DFT (r2SCAN) run on α-aluminum oxide (R-3c), Na incorporated on the Al sublattice (NaAl), charge state -2, C3 symmetry finished: average distance between the defect Na atom and 3 neighboring O atoms = 2.028 Å, total spin moment m_spin = 0 Bohr magnetons
r2SCAN-D4/SMD//B3LYP-D4 run on Si–N bond cleavage in Si(OH)F2-NHSiH3 (a silicon nitride cluster model) by HF2⁻ with NH4⁺ in aqueous solution, reactants plus 3 explicit H2O, preformed etchant complex conc. 1 M, associative mechanism, alt. to lowest path found (remark: this method missed its lab check; ωB97M-V's Si-N barriers are far below those from measured etch rates) finished: activation free energy at 25 °C (largest rise from the reactants or any earlier minimum) = 26.6 kJ/mol
r2SCAN+rVV10//rev-vdW-DF2 run on HN(CH3)2 on the Al/Ru-terminated (110) surface of RuAl (remark: the same calculation in rev-vdW-DF2 missed its lab check on binding energies; the slab's lower magnetic state isn't used) finished: harmonic-oscillator adsorption free energy at 10 Pa, 200 °C = -0.12 eV, harmonic-oscillator adsorption free energy at 10 Pa, 300 °C = 0.14 eV, harmonic-oscillator adsorption free energy at 10 Pa, 400 °C = 0.39 eV
PBEsol at r2SCAN's lattice run on polar orthorhombic hafnia (Pca2_1), interstitial H atom complexed with an O self-interstitial (H_{i}–O_{i}), charge -3, C1 symmetry, local vibrational mode: the highest of 4 finished: ω_harm (96-site cell, 1 k-point) = 1639 cm⁻¹
optB88-vdW//rev-vdW-DF2 run on reaction Ni(Me-amd)* + H* → Ni* + HMe-amd* on Ni/Si-terminated NiSi(010) (axes b < a < c), HMe-amd: N,N'-dimethylacetamidine, Me-amd: N,N'-dimethylacetamidinate (remark: the same calculation in rev-vdW-DF2 missed its lab check; the saddle is only one stage's, and another may be higher; DFT didn't follow the whole path) finished: activation energy relative to the separately adsorbed reactants = 1.30 eV
r2SCAN+rVV10 on r2SCAN geometries run on clean Al(111) surface after addition of 10.9 Cl/nm², recoil ejection of AlCl from the surface, kick along the outward normal to the group fragment of 1 Al and 1 Cl as a whole with ligands that it shared with its neighbours, which has 7 Al-Al and 1 Cl-Al bonds to the surface and whose Al lies 5.66 Å below the highest atom, 0.83 nm² cell at 0 K (remark: the same calculation in r2SCAN missed its lab check on differences between elements' cohesive energies) finished: frozen-atom removal energy (to take neutral fragment of 1 Al and 1 Cl far away with every atom frozen) = 2.85 eV
r2SCAN+rVV10 run on α-cristobalite SiO2(101) with 4.9 single silanols per nm², band of the antisymmetric In-O stretch of OH bonded to In (one mode per cell) at the reacting site before the step In-O-H* + HfCl4 → In-O-HfCl3* + HCl (earlier: InMe3 binds at O-H and loses Me as CH4, then H2O replaces the grafted group's Me with OH, releasing CH4 (twice)), 1.6 nm² cell (remark: not checked against measurements) finished: IR intensity per cell from the dynamic dipole normal to the surface = 1.3 km/mol
PBEsol on rescaled r2SCAN geometries run on one chlorine atom introduced into the amorphous Ti35Al15N50 structure, one cell, highest-energy saddle of the lowest-barrier percolating path, nearby atoms: Al 2.14 Å, Ti 2.32 Å, Ti 2.36 Å, Ti 2.63 Å, ZPE omitted (remark: not checked against measurements; the glass itself settled at a site, which makes this unsure; the glass itself settled at a saddle, which makes this unsure; a cell of the glass isn't fully settled; the settled glass's own saddles weren't calculated, which makes the barrier unsure; a most stable site has a host atom moved to another place, and a lower one may have been missed; one hop may have a higher saddle; an unconverged hop may be higher; for H in metallic glasses such barriers are mostly above the measured ones; a learned potential made the glass) finished: diffusion energy barrier = 3.91 eV
DFT (r2SCAN) run on Si2N2O (Cmc21), Pd migration by the interstitial mechanism, path: the lowest for long-range travel along one line, charge +1 (remark: not checked against measurements) finished: diffusion barrier = 0.33 eV
harmonic transition-state theory on r2SCAN+rVV10//rev-vdW-DF2 run on the reaction Ni(CH2CHCH2)(Cp)* → Ni(Cp)* + CH2CHCH2* on Si-terminated NiSi2(111) precovered with 7.8 Cl per nm², 1.15 nm² cell (remark: the same calculation in rev-vdW-DF2 missed its lab check on clean surfaces' barriers; the surface itself rearranges; the layer rearranges into a higher form than its reference, and a lower one may exist; may be too fast, as any rise to the separated fragments isn't counted) finished: log10 of the forward rate coefficient in s⁻¹ at 200 °C = -4.2, log10 of the forward rate coefficient in s⁻¹ at 300 °C = -1.3, log10 of the forward rate coefficient in s⁻¹ at 400 °C = 0.7, log10(reaction probability per collision from the gas) at 300 °C, site blocking by the layer ignored = -12.4
rev-vdW-DF2 + harmonic transition-state theory run on inward B transport at the spin-polarized, ferromagnetic Ni(100) surface, 1.8 B atoms per nm², from the lowest-energy adsorption site to the lowest-energy subsurface site at depth ≤ 2.15 Å (remark: not checked against measurements) finished: log10 of the rate coefficient in 1/s at 200 °C = 4.0, log10 of the rate coefficient in 1/s at 300 °C = 5.5, log10 of the rate coefficient in 1/s at 400 °C = 6.6
PBEsol + transition-state theory with r2SCAN vibrations run on silicon vacancy defect on the (101) surface (Si termination) of C11b-structured MoSi2, lowest-energy termination, no surface reconstruction (remark: the same calculation in r2SCAN missed its lab check on pure metals' adatoms; this ideal face wouldn't be stable in equilibrium; may not be converged with the cell's size) finished: log10 of the surface diffusion coefficient for mass transport times layer thickness, δD_s in cm³/s, at 100 °C along [010] for the stoichiometric crystal = -46.3, log10 of the surface diffusion coefficient for mass transport times layer thickness, δD_s in cm³/s, at 300 °C along [010] for the stoichiometric crystal = -33.2, log10 of the surface diffusion coefficient for mass transport times layer thickness, δD_s in cm³/s, at 400 °C along [010] for the stoichiometric crystal = -29.6
DFT (r2SCAN) run on Bi on W's site in amorphous W50Si20N30, mean over sites (remark: not checked against measurements; a learned potential made the glass; other atoms move most in some hops; some hops differ from the host atom's; only 1 site gave a value; sites were chosen for an easy hop of the host's atom) finished: vacancy-hop activation energy relative to W self-diffusion (migration barrier difference minus binding energy) = -2.93 eV
DFT (LDA) run on Ba5Sn4O13 (I4/mmm) finished: static dielectric constant ε0 (at 0 K) = 19.4
harmonic transition-state theory on r2SCAN+rVV10//rev-vdW-DF2 run on the reaction SiH4* → SiH3* + H* on Rh(211) precovered with 5.6 Cl per nm², 1.07 nm² cell (remark: the same calculation in rev-vdW-DF2 missed its lab check on clean surfaces' barriers; an adsorbed state may be short-lived; only a state on top of the layer, and a chemisorbed one may have been missed; it may split as it lands; no saddle, as the path falls straight to the products; the slab's lower magnetic state isn't used) finished: log10 of the forward rate coefficient in s⁻¹ at 200 °C = 12.7, log10 of the forward rate coefficient in s⁻¹ at 300 °C = 12.4, log10 of the forward rate coefficient in s⁻¹ at 400 °C = 12.2
DFT (r2SCAN) run on amorphous InGaO_x (In/Ga = 3/1), In atom (with a share of the trapped electrons; neighbours O at 2.15, 2.15, 2.20, 2.28 and 2.33 Å; nearest metal In at 2.96 Å; 3.13 Å from the defect) at interstitial H (charge -1; as a hydroxyl; nearest metals Ga at 2.4 Å, In at 2.6 Å, In at 2.7 Å, In at 2.8 Å and In at 2.9 Å) (remark: a learned potential made the glass; metals trap two of the electrons, and in HSE06 such forms are almost never as stable as charge +1; includes a lasting rearrangement of the glass) finished: defect-induced increase in the s-electron population of the atom's sphere = 0.05
PBE0-D3(BJ)//ωB97X-D3(BJ) run on gas-phase proton-transfer reaction RhCl3F3 + HCl → RhCl4F2 + HF (remark: the same calculation in ωB97M-V missed its lab check on transition metals' reaction enthalpies; a ground state's spin is unsure; a species has a lower, rearranged form) finished: ΔH_rxn at 298 K = -66.7 kJ/mol
r2SCAN on HSE06 geometries run on AlN (aluminum nitride), Hf incorporated on the Al sublattice complexed with Hf incorporated on the Al sublattice (HfAl–HfAl), charge +1, spin 1/2, about Cs symmetry, nucleus: Al with 4 N at 1.87 to 1.91 Å, 3.08 Å from the atom with the most spin finished: ²⁷Al CQ = -3.19 MHz, Voronoi atomic spin population ρ = 0.077 electrons
DD-r2SCAN run on 4H-silicon carbide (P6_3mc), Mg incorporated on the Si sublattice complexed with a Si vacancy (MgSi–VSi), Si(k) and Si(k) sites, total magnetization 1 μ_B (q = -1) and 2 μ_B (q = -2), metastable structure at q = -2 (remark: the same atoms are lower as another defect; may be a broken-symmetry spin state; the spin is unsure; the pair isn't bound at some charges) finished: ε(−/2−) − Ev = 1.60 eV, Ec − ε(−/2−) = 1.91 eV
RPBE//r2SCAN+rVV10 run on initially clean α-MoO3(010) surface after adsorption of 10.8 HF molecules per nm², reaction HF(g) → HF(surface, split or whole), simulation cell with a 1.29 nm² cross-section parallel to the surface (remark: not checked against measurements; a rebuilt layer, which a real surface needn't reach; the slab may be too thin) finished: integral reaction energy at this coverage, averaged from zero coverage = -0.26 eV, avg. reaction energy, initial coverage 7.0 nm⁻², final coverage as stated = -0.16 eV
G0W0@ωB97X-D3(BJ)//ωB97X-D3(BJ) run on gaseous MnCl3, name: manganese trichloride (remark: not checked against measurements) finished: EB of occupied level 19 (numbered from the HOMO, degenerate levels grouped) = 25.1 eV
LAK on r2SCAN geometries run on amorphous InZnO_x (In/Zn = 1/2), O atom (of a hydroxyl; neighbours Zn at 1.99 Å (which has 3 O), In at 2.17 Å (6 O), In at 2.30 Å (6 O); H at 1.025 Å; 1.03 Å from the defect) at interstitial H (charge -1; as a hydroxyl; nearest metals Zn at 2.3 Å, Zn at 2.5 Å, In at 2.6 Å, In at 2.6 Å and In at 2.8 Å) (remark: such values missed their lab check; a learned potential made the glass; it may ionize in a larger cell; metals trap two of the electrons, and in HSE06 such forms are almost never as stable as charge +1; includes a lasting rearrangement of the glass) finished: ¹⁷O quadrupolar coupling constant C_Q = -3.26 MHz, ηQ = 0.24
DFT (r2SCAN) run on rhombohedral LAO (R-3c), interstitial Cl atom (Cl_{i}) finished: nearest-neighbour Cl–O distance, charge state +3 = 1.85 Å
DFT (r2SCAN) run on monoclinic gallium(III) oxide, In incorporated on the Ga sublattice complexed with an interstitial H atom (In_{Ga}–H_{i}), charge state +1, at the Ga site coordinated by 6 O at 1.94–2.07 Å (remark: such values missed their lab check) finished: initial-state chemical shift of the oxygen 1s binding energy for one atom 3.1 Å from the centre of the defect, referenced to the perfect lattice = 0.64 eV, initial-state chemical shift of the oxygen 1s binding energy for one atom 3.2 Å from the centre of the defect, referenced to the perfect lattice = 0.63 eV, initial-state chemical shift of the oxygen 1s binding energy for one atom 3.5 Å from the centre of the defect, referenced to the perfect lattice = 0.44 eV, initial-state chemical shift of the oxygen 1s binding energy for one atom 3.6 Å from the centre of the defect, referenced to the perfect lattice = 0.27 eV, initial-state chemical shift of the oxygen 1s binding energy for one atom 3.7 Å from the centre of the defect, referenced to the perfect lattice = 0.45 eV
hybrid DFT (HSE06) run on ordered Ga0.5Al0.5Sb (P-4m2), vanadium incorporated on the Al sublattice, ordered structure, atoms exchanged with the bulk elements (remark: a hybrid suits this metal reservoir poorly; not checked against measurements) finished: formation energy (EF = Eg/2) = 0.79 eV, ground-state defect charge for EF − EV = Eg/2 = 0.00 e, formation energy at the VBM for charge state 0 = 0.79 eV, formation energy at the VBM for charge state -1 = 1.53 eV
rev-vdW-DF2 run on bare GaN(10-10), ordered monolayer of the carboxylic acid C7H5F9O2 (R-COOH → RCOO* + H*, R = 1H,1H,2H,2H-perfluorohexyl, H* on a surface anion), 2.03 molecules per nm², 1 per cell (remark: this kind of calculation missed its lab check; such tilts were far too large) finished: angle between the chain axis and the surface normal = 81 degrees
DFT (r2SCAN) run on GaP (gallium phosphide), gallium–phosphorus divacancy (VGa–VP), charge -2, atom: Ga with 3 P at 2.41 to 2.49 Å and 1 Ga at 2.96 Å, 2.0 Å from the defect finished: Ga Bader charge q (ground state) = 0.55 e, Ga Bader charge variation ΔQ with respect to the perfect lattice = -0.25 e
binary-encounter-Bethe (BEB) theory on G0W0 levels//ωB97X-D3(BJ) run on gaseous ZnMe(OSiMe3), name: methyl(trimethylsiloxo)zinc (remark: not checked against measurements) finished: electron-impact total ionization cross section (TICS) at 70 eV = 20.5 Å², electron-impact total ionization cross section (TICS) at 100 eV = 20.2 Å², electron-impact total ionization cross section (TICS) at 200 eV = 16.5 Å², electron-impact total ionization cross section (TICS) at 500 eV = 10.1 Å², electron-impact total ionization cross section (TICS) at 1000 eV = 6.24 Å²
DFT (r2SCAN) run on B-doped InGaZnO4 (R3m, 6.25% of Ga sites, 7.7×10²⁰ cm⁻³), Ga/Zn layer-ordered crystal, periodic neutral dopants on Cs sites, pristine r2SCAN cell, no SOC (remark: not checked against measurements; the valence band edge is ill-defined) finished: doping-induced shift of the lowest sublevel of the split valence band edge = -0.149 eV, SW of the lowest VBM sublevel = 58 %, energy shift upon doping of the second-lowest component of the split valence band maximum = 0.253 eV, Bloch spectral weight of the second level of the split VBM in order of increasing energy = 32 %
DFT (r2SCAN) run on amorphous GaZnO_x (Ga/Zn = 1/2), O atom (bonded to 1 Ga and 3 Zn; 3.27 Å from the defect) at interstitial H (charge -1; as H on metal; nearest metals Zn at 1.6 Å, Zn at 1.7 Å, Ga at 2.5 Å, Zn at 2.9 Å and Zn at 2.9 Å) (remark: not checked against measurements; a learned potential made the glass; usually not the lowest form at this charge; includes a lasting rearrangement of the glass; without the cell's charged background, about 0.2 eV higher per unit of positive charge; with the core hole its sign may differ) finished: initial-state O 1s binding energy relative to the average for oxygen in the defect-free film = -0.44 eV, initial-state O 1s core-level binding energy shift relative to the same atom in the defect-free structure = -0.20 eV
TASK run on substitutional N on an O site near the amorphous SiO2/amorphous InGaZnO4 interface, layer: amorphous SiO2, distance from interface 1: 0.3 Å, bonded atoms: 1 In + 1 Si + 1 Zn (remark: one site in one model; a metastable level in HSE06; a nearby site is lower; a lower state of another sort isn't counted; includes a wider rearrangement of the stack; not converged with the cell's size; an unsure charge correction; its depth differs with its charge; the same calculation in HSE06 missed its lab check) finished: (+5/+4) charge transition level above the VBM of amorphous InGaZnO4 = 1.46 eV, (+4/+3) charge transition level above the VBM of amorphous InGaZnO4 = 0.44 eV
optB88-vdW//rev-vdW-DF2 run on step ZrCl4* + SiI3* → ZrCl3* + SiClI3* on the Si-terminated (021) facet of ZrSi2 (axes c < a < b) (remark: this method puts whole depositions too far uphill) finished: reaction energy with each species adsorbed separately = 0.92 eV